DFT results

Crystal & Space group & System & Functional & Remark & Result \\
\hline
OH-terminated α-cristobalite SiO$_2$(101) bearing 4.9 single Si–OH groups per square nanometer & - & surface O atom (bonded to H and Si, and to Hf of the adsorbate; donating an H bond to O; level with the adsorbate-free surface's top heavy atom) beside the adsorbed product of the step O-HfCl3* + H2S → O-HfCl2(SH)* + HCl (earlier: HfCl4 binds at O-H and loses Cl as HCl), coverage 0.61 per nm² & r2SCAN on r2SCAN+rVV10 geometries & the product may have lower forms & Bader atomic charge q(O) in the electronic ground state -1.49 e; Bader atomic charge q(O) in the core-hole final state, hole charge counted -0.92 e \\
P-doped silica glass (PSG, atomic P/Si = 1/8, Si$_{32}$P$_4$O$_{74}$ supercell) & - & reaction P-O + HF → P-F + H-O of one molecule with one P-O bond, mean over 3 typical bonds & r2SCAN on r2SCAN+rVV10 geometries & barely checked against measurements; the glass is a bond-switching model; probably about 0.2 eV too low, to judge by coupled cluster on molecules; the H passes by way of another atom; at some sites a higher saddle may lie on the way & reaction barrier measured from the free molecule and the empty glass 1.01 eV; reaction barrier measured from the molecule's most stable state beside the bond 1.42 eV \\
a-InGaZnO$_4$ cooled at a rate of 3 × 10¹² K/s & - & O atom (bonded to 2 In and 2 Ga; 2.99 Å from the defect) at an O vacancy (charge +2; the missing O was bonded to 3 In; nearest metals In at 2.3 Å, In at 2.6 Å, In at 2.7 Å, Ga at 2.8 Å and Ga at 3.1 Å) & r²SCAN & such values missed their lab check; a learned potential made the glass & ¹⁷O quadrupolar coupling constant C_Q 4.90 MHz; electric-field-gradient (EFG) asymmetry η 0.44 \\
the reactant complex of the gas-phase reaction Al(CH3CH(CH3)O)(CH3)2 + Si(NH2)(OSiH3)3 → Al(NHSi(OSiH3)3)(CH3)2 + CH3CH(CH3)OH & - & singlet; second reactant: a molecular model of an amino group on oxide; surface modeled: silicon oxynitride & r2SCAN-D4//ωB97X-D3(BJ) & not checked against measurements & H − H(separated reactants) at 298 K -110.0 kJ/mol \\
bare (0001)-oriented α-Al$_2$O$_3$ surface & - & etch step PF3(g) → F (on 1 Al) + PF2 (on 1 Al and 1 O) (PF3 breaking its P-F bond), 1.37 nm² cell & transition-state theory on RPBE//r2SCAN+rVV10 & not checked against measurements & log base 10 of the number of barrier crossings per second per open site from the gas at 250 °C and 1 Torr -3.2; log base 10 of the number of barrier crossings per second per open site from the gas at 600 °C and 1 Torr -1.5 \\
the reaction chain-C6* → CCCC* + C2* on Ru(0001) & - & chain-C6: a chain of bare carbon atoms & r2SCAN+rVV10//rev-vdW-DF2 & not checked against measurements & energy change of the surface reaction, each species adsorbed on its own -0.05 eV \\
Σ65 (740)[001] symmetric tilt grain boundary in fcc Ir & - & - & r²SCAN & - & minimum Ir-Ir internuclear distance 2.43 Å \\
HfSiO$_4$ (amorphous) & - & reaction Hf-O + H2O → Hf-OH + H-O of one molecule with one Hf-O bond, at one 1.98 Å bond picked as typical, with the attacked Hf bonded to 6 O, and the leaving O to 1 Si and 1 Hf at an angle of 134° to the bond & r2SCAN on r2SCAN+rVV10 geometries & not checked against measurements; a learned potential made the glass; other bonds change too; the search is unsure in glasses with a metal & insertion energy of the intact molecule from the gas phase to a site beside the bond in the empty glass -1.04 eV \\
InAs (space group F-43m) doped with 5.6×10²⁰ cm⁻³ Se occupying 3.12% of the As sublattice & - & periodic array of neutral dopants, at the undoped r2SCAN+rVV10 lattice, no spin-orbit coupling & r²SCAN & not checked against measurements & number of free electrons per dopant atom 1 \\
zinc-blende SiC & - & missing Si atom ($\mathrm{v_{Si}}$), 3C polytype, charge -1, spin 3/2, about Td symmetry & DD-PBE0 on HSE06 geometries & - & total net spin on carbon atoms 2.84 electrons; total net spin on silicon atoms 0.16 electrons \\
Si2ON2 & Cmc21 & interstitial Ru & r2SCAN with HSE06 band edges & a lower state may be missing & no-phonon line energy for hole trapping by the defect in charge state 0 3.44 eV; reorganization energy for hole capture by the q = 0 defect 2.13 eV; mean phonon energy of the q → q + 1 hole-capture transition with q = 0 48 meV; ΔE$_b$ (classical, nonradiative hole capture, q = 0) 0.20 eV; 300 K emission peak width (FWHM) for capture of a VBM hole by the 0 charge state 0.88 eV \\
hexagonal ReB$_2$ & - & - & TASK & not checked against measurements & Fermi surface area (both spin channels included) 27.2 Å⁻²; v$_F$ (Fermi-surface average) 9.20 ×10⁵ m/s; density of states at the Fermi level 0.187 states/(eV atom) \\
substitutional Ge at a site 1.2 Å below the Cu(110) surface & - & - & rev-vdW-DF2 & this method missed its lab check on pure metals & energy to replace one copper atom with germanium using the elemental solids as reservoirs -0.19 eV; energy change on moving the impurity to this site from an equivalent site 3.7 Å below the surface -0.25 eV \\
Mg-doped tetragonal (P42/nmc) Hf$_{0.5}$Zr$_{0.5}$O$_2$ with Mg on 3.12% of cation sites and compensating vacancies on 1.56% of O sites & - & clamped to the polar phase's (001) plane at -2% biaxial strain, in its own lowest orientation, one quasi-random Zr16Hf15MgO63 cell & r2SCAN+rVV10 & this method missed its lab check & mean static relative permittivity at constant strain 50.1; out-of-plane static dielectric constant at fixed strain, with the fourfold axis along the film normal 18.5; lowest principal static κ at fixed strain 18.4; middle principal static relative permittivity at fixed strain 54.4; maximum principal static dielectric constant, strain-clamped 77.4 \\
hydroxylated ZrO$_2$(-111) in the monoclinic phase, with 4.5 bridging OH/nm² & - & reaction O-H* + Zr(NMe2)4 → O-Zr(NMe2)3* + HNMe2 (Zr(NMe2)4 = tetrakis(dimethylamido)zirconium) at a full inhibitor layer of acetic acid (bound by AcOH + OH* → C2H3O2* + H2O; 4.5 per nm²), less one molecule per cell,, 1.33 nm² cell, gas at 10 Pa & transition-state theory on HSE06-D3(BJ)//r2SCAN+rVV10 & not checked against measurements; an unconfirmed saddle; with estimated vibrations & Arrhenius activation energy for reaction from the adsorbed state (250 °C) 0.02 eV; log10 of the first-order rate constant for reaction of the adsorbed species, in s⁻¹, at 250 °C 12.9; log10 of the backward rate constant (s⁻¹) at 250 °C 12.0; log10 of the reactive sticking coefficient at 250 °C 0.0 \\
atomic phosphorus overlayer on the Mo/Si-terminated tetragonal MoSi$_2$(110) surface & - & 1.25 nm² cell & rev-vdW-DF2 & not checked against measurements & average formation energy per adsorbate with respect to PH$_3$ and H$_2$ gases, 14.4 adsorbates/nm² -0.61 eV; average formation energy per adsorbate with respect to PH$_3$ and H$_2$ gases, 15.2 adsorbates/nm² -0.54 eV \\
dissociation of adsorbed NiO(Me-amd) into adsorbed NiO and adsorbed Me-amd on Ni(111) & - & Me-amd: N,N'-dimethylacetamidinate & RPBE//rev-vdW-DF2 & - & barrier height from the adsorbed reactant to the transition state 0.61 eV \\
the gas-phase oxidative addition Rh(MeCp) + NH3 → RhH(MeCp)(NH2) & - & - & PW6B95-D3(BJ)//ωB97X-D3(BJ) & the same calculation in ωB97M-V missed its lab check on transition metals' reaction enthalpies & 298 K reaction enthalpy -115.7 kJ/mol \\
gaseous TaI3⁻ & - & quartet, anion of: tantalum triiodide & ωB97X-D3(BJ) & - & Hirshfeld partial charge on tantalum -0.01 e; Hirshfeld atomic charge of each I -0.33 e; Hirshfeld spin population ρ$_{spin}$(Ta) 2.62; Hirshfeld atomic spin population of each I 0.13 \\
gas-phase reaction [Mg(iBu)2]2 → 2 Mg(iBu)2 & - & - & PBE0-D3(BJ) & not checked against measurements & enthalpy change of dissociation at 298 K 113.1 kJ/mol; entropy of reaction, ΔS$_{rxn}$ (T = 298 K, P = 1 bar) 197 J/(mol K) \\
oxygen vacancy point defect in non-crystalline Ga$_2$O$_3$ & - & 180-atom sample no. 1 & HISS + transition-state theory with r2SCAN prefactors & a learned potential made the glass; not checked against measurements; the highest saddle's energy is only estimated & log10 of the defect diffusion coefficient in cm²/s for charge state +2 at 100 °C -29.4; log10 of the defect diffusion coefficient in cm²/s for charge state +2 at 200 °C -23.3; log10 of the defect diffusion coefficient in cm²/s for charge state +2 at 300 °C -19.3; log10 of the defect diffusion coefficient in cm²/s for charge state +2 at 400 °C -16.4 \\
P21/c ZrO$_2$ with 6.25% of the cations replaced by In, charge-balanced by O vacancies at 1.56% site concentration & - & clamped to the polar phase's (001) plane at +2% biaxial strain, in its own lowest orientation, one quasi-random Zr30In2O63 cell & PBEsol & not checked against measurements & mean static relative permittivity at constant strain 20.2; out-of-plane static dielectric constant at constant strain, long and twofold axes lying in the film plane 22.8; mean optical dielectric constant 5.23; lowest principal static κ at fixed strain 17.0; middle principal static relative permittivity at fixed strain 20.8; maximum principal static dielectric constant, strain-clamped 22.8 \\
Si(111) with a full layer of Cl, one on each top Si atom & - & etch step Cl2(g) → Cl (held as an anion, near the surface but with no covalent bond to it) + Cl (on its neighbour Si and a further Si), with the surface's Si-Si parted (the first reaction of Cl2 near the Si-Si back bond of (*Si)3SiCl), 1.15 nm² cell & transition-state theory on HSE06-D3(BJ)//r2SCAN+rVV10 & r2SCAN+rVV10 missed its lab check on barriers; another bond may react more easily & log10 of the rate in s⁻¹ at which a free site reacts over the barrier with the gas at 1 Torr, 25 °C -25.5; log10 of the rate in s⁻¹ at which a free site reacts over the barrier with the gas at 1 Torr, 250 °C -13.5; log10 of the rate in s⁻¹ at which a free site reacts over the barrier with the gas at 1 Torr, 600 °C -6.9; base-10 logarithm of the forward rate constant in s⁻¹ at 25 °C, with the adsorbed state as the initial state -18.3; base-10 logarithm of the forward rate constant in s⁻¹ at 250 °C, with the adsorbed state as the initial state -5.5 \\
polar orthorhombic (Pca21) Hf0.5Zr0.5O2 with Sc on 6.25% of the cation sites and compensating vacancies on 1.56% of the O sites & - & (001) film at -2% biaxial strain, one quasi-random Hf15Zr15Sc2O63 cell, single domain, axis 1 the long one and 3 along the polarization as counted from fluorite & r2SCAN+rVV10 & not checked against measurements; functionals disagree widely & piezoelectric constant e$_{33}$ -0.70 C/m2 \\
the intermediate in the aqueous cleavage of the Ga-O bond of Ga(OH)2(H2O)-OGa(OH)2(H2O) (a cluster model of Ga2O3) by H2PO4⁻ & - & 3 further explicit waters, etchant at 1 mol/L, a path on which the metal first binds the new group; at this point: with the bond whole and a new group other than water on the metal & ωB97M-V/SMD//B3LYP-D4 & - & WBI of the Ga–O bond to the leaving group 0.49; partial charge on the central Ga from IAO population analysis 1.36 e; charge of the departing O atom in the intrinsic atomic orbital basis -0.84 e \\
the reaction SiFI3* → SiI3* + F* on Si-terminated Mo3Si(110) & - & - & r2SCAN+rVV10//rev-vdW-DF2 & the same calculation in rev-vdW-DF2 missed its lab check & barrier height from the adsorbed reactant to the transition state 1.83 eV; energy of the activated complex relative to the reactant in the gas phase -0.45 eV \\
β-Si3N4 & P63/m & Ir on Si's site & r²SCAN & - & d$_{min}$(Ir–N), q = -3 1.86 Å; displacement of Ir from the lattice site in charge state -3 0.93 Å; d$_{min}$(Ir–N), q = -4 1.96 Å; displacement of Ir from the lattice site in charge state -4 0.93 Å; d$_{min}$(Ir–N), q = -5 2.05 Å; displacement of Ir from the lattice site in charge state -5 0.85 Å \\
RhSi & Pnma & r2SCAN structure, axes b < a < c & r2SCAN + spin-orbit coupling & - & ballistic conductance per unit area across the (001) plane 0.235 ×10¹⁵ S/m²; ballistic conductance per unit area across the (100) plane 0.116 ×10¹⁵ S/m²; ballistic conductance per unit area across the (010) plane 0.367 ×10¹⁵ S/m²; ballistic conductance per unit area across the (110) plane 0.324 ×10¹⁵ S/m²; ballistic conductance per unit area across the (101) plane 0.175 ×10¹⁵ S/m²; ballistic conductance per unit area across the (011) plane 0.349 ×10¹⁵ S/m² \\
the gas-phase reaction IrO2 → IrO + O & - & - & ωB97M(2)//PBE0-D3(BJ) & not checked against measurements; spin-orbit coupling is treated only roughly & ΔH_298K of reaction 581.2 kJ/mol \\
single Al atom on free-standing ML 1H-WS$_2$ with a pair of nearest-neighbour vacant S columns & - & - & HSE06+rVV10 on r2SCAN+rVV10 geometries & the same calculation in r2SCAN+rVV10 missed its lab check & −ΔE$_{ads}$ at the most stable site, relative to the free atom 3.13 eV; transition-state energy for penetration relative to the free atom -1.38 eV; energy at the most stable site relative to an adatom on the pristine sheet -1.97 eV; energy relative to an adatom on the pristine sheet at the transition state for passing through -0.22 eV \\
Cl_1 on monolayer MoS$_2$ & - & - & transition-state theory on PBEsol & the same calculation in r2SCAN+rVV10 missed its lab check on barriers; the prefactor is assumed, and may be tenfold off & per-path rate constant for hopping in the lowest-barrier direction at 25 °C 2.5e+08 s⁻¹; per-path rate constant for hopping in the lowest-barrier direction at 100 °C 2.4e+09 s⁻¹; per-path rate constant for hopping in the lowest-barrier direction at 250 °C 3.4e+10 s⁻¹; per-path rate constant for hopping in the lowest-barrier direction at 400 °C 1.6e+11 s⁻¹ \\
HfSi$_2$ & Cmcm & Si-on-Hf antisite ($\mathrm{Si_{Hf}}$) & RPBE + dilute-defect thermodynamics & not checked against measurements & effective energy of formation of the defect at low temperature, stoichiometric crystal 1.45 eV \\